Calculated properties

r²SCAN gives RbK₃O₂ (#115) a rubidium electric field gradient (Vzz) of -0.96 ×10²¹ V/m², an electric field gradient asymmetry η at the rubidium nucleus of 0.00, a size of the Rb NMR quadrupolar coupling CQ of 3.09 MHz, a position of the highest-frequency peak in the rubidium NQR spectrum of 1.54 MHz, an oxygen electric field gradient (Vzz) of -0.74 ×10²¹ V/m² and an electric field gradient asymmetry η at the oxygen nucleus of 0.99.

r2SCAN+rVV10 predicts that C₁₁H₁₀BrNO₂ (#4) has a nitrogen electric field gradient (Vzz) of -6.82 ×10²¹ V/m², an electric field gradient asymmetry η at the nitrogen nucleus of 0.14, a size of the N NMR quadrupolar coupling CQ of 3.37 MHz, a position of the highest-frequency peak in the nitrogen NQR spectrum of 2.65 MHz, a bromine electric field gradient (Vzz) of 67.9 ×10²¹ V/m² and an electric field gradient asymmetry η at the bromine nucleus of 0.04.